Simulation summary

compound & space group & functional & result \\
\hline
Pt$_2$SnS$_3$Se$_3$ & P3m1, trigonal & DFT (LDA) & calculated bandgap 0.47 eV \\
Ba3CaRu2Se9 & P-3m1 & DFT-PBEsol & E$_{form}$ -0.94 eV per atom \\